Computed values

Calculations on MgScSbO5 (Cmc21) with r2SCAN yield an E_form of -2.65 eV/atom.
Calculations on sodium gallium hydride (NaGaH4) (P2_1/c, monoclinic) with r2SCANh (remark: the crystal is unstable) yield a reaction energy for H2 evolution of -0.80 eV per molecule.